Calculations on VSnS4 [P3m1] (spins alternating (10-10) planes) with LDA (remark: doubtful: it includes the strain energy of another functional's geometry) yield an energy difference E − EFM (reference initialized as FM) of 68.10 meV per V atom. Calculations on Fe4Co3Mn [Im-3m, No. 229] with r2SCAN+rVV10 yield an electronic DOS in a window of about ±0.2 eV centered on the Fermi energy of 0.421 states/eV per atom, a spin polarization P close to the Fermi level of -21.66 % and a highest spin magnetic moment among all atomic sites of 2.911 μB. Calculations on Bi2TeSe [P3m1, No. 156] (+1.5% biaxial strain in the (0001) plane) with revPBE+D3(BJ) yield a volume per atom of 30.9 Å^3/atom. Calculations on CrPtS4 [P2/m, No. 10] (+1% biaxial strain in the (100) plane) with vdW-DF-cx yield a computed band gap of 0.00 eV.